Compound	Symmetry	Method	Result
C4H2N4S4	C2/c, no. 15	r2SCAN + SOC	r2SCAN gap with the coupling 3.45 eV
LaHfSbO6	P-31c, no. 163	r²SCAN	volume 14.4 Å³/atom
Ca5In	C2/m, no. 12	r²SCAN	mean Bader charge (In) -2.65 e
Sc6As2Se3S	C2/m	r²SCAN	shear modulus 57.4 GPa; Young's modulus 142 GPa; Poisson ratio 0.24; density 4.76 g/cm³; hydrostatic bulk modulus 90.0 GPa; universal anisotropy index 0.62
RaLaCuTe3	Cmcm, no. 63	r2SCAN+rVV10	field gradient Vzz (Ra) 4.87 ×10²¹ V/m²; field gradient's asymmetry (Ra) 0.98; field gradient Vzz (La) -1.71 ×10²¹ V/m²; field gradient's asymmetry (La) 0.80; quadrupole coupling size (La) 8.50 MHz; highest NQR line (La) 1.70 MHz
Y3Pt12Sn	P4/mmm, no. 123	r²SCAN	elastic constant (C11) 264 GPa; elastic constant (C12) 155 GPa; elastic constant (C13) 160 GPa; elastic constant (C33) 265 GPa; elastic constant (C44) 88.7 GPa; elastic constant (C66) 85.3 GPa
LaPt2Zn5	Immm, no. 71	r²SCAN	unscreened plasma energy of free electrons 5.13 eV; least unscreened plasma energy over polarisations 4.18 eV; lowest plasmon 11.75 eV; plasmonic quality −ε1/ε2 at 633 nm 0.94; sunlight absorbed by an opaque piece 29 %; daylight through a 10 nm film 28 %
Mg6PdCu2	Immm	r²SCAN	interband ε2 (0.5 eV) 119; interband ε2 (0.75 eV) 94; interband ε2 (1 eV) 51; interband ε2 (1.25 eV) 29; interband ε2 (1.5 eV) 23; interband ε2 (2 eV) 12
La3GeBi	Cmcm, no. 63	r2SCAN+rVV10	calculated band gap with spin-orbit coupling 0.00 eV
LaIrP	P213	r²SCAN	plasma frequency 1.57 eV; rms Fermi velocity 2.12 ×10⁵ m/s; resistivity times mean free path 46.1 ×10⁻¹⁶ Ω m²
TlPuO3	Fd-3m, no. 227	r²SCAN	site moments (Pu) 2.87 μB; site moments (O) -0.11 μB
ScMgAg4	Cmmm, no. 65	r²SCAN	width of hyperbolic range 0.00 eV; mean interband ε2 from 800 to 2500 nm 22
UFeGa5	P4/mmm, no. 123	r²SCAN	plasma frequency 2.85 eV; rms Fermi velocity 3.56 ×10⁵ m/s; resistivity times mean free path 23.4 ×10⁻¹⁶ Ω m²; lowest plasma frequency 2.64 eV; highest plasma frequency 3.24 eV; resistivity times mean free path along best axis 18.0 ×10⁻¹⁶ Ω m²
CdInSbTe	R3m, no. 160	r2SCAN+rVV10	mean electron effective mass 0.05 m_e
ZnSbI	Cmcm, no. 63	r2SCAN+rVV10 shifted to the HSE06 gap	calculated onset above band gap 1.00 eV; onset of direct absorption at 10 per μm 2.65 eV; direct absorption at 589 nm 0.69 per μm; efficiency of an ideal solar cell 0.5 μm thick by direct absorption 16.2 %
Y5Ir2Zn	I4/mcm, no. 140	r²SCAN	reflectance (450 nm) 55 %; reflectance (550 nm) 56 %; reflectance (633 nm) 59 %; reflectance (650 nm) 59 %